{"formula": "monoclinic HfSc2Ca3As6", "sg": "C2/m", "xc": "GGA-PBEsol", "lowest optical phonon at the zone centre (negative if imaginary) [cm⁻¹]": 86.67}